Calculated properties

Crystal; Symmetry; Functional; B_0 [GPa]
Li₃Zn₂SbO₆; C2/m, monoclinic; r2SCAN; 115
Ba₃Ag₄Ge₂; C2/m, monoclinic; r2SCAN; 42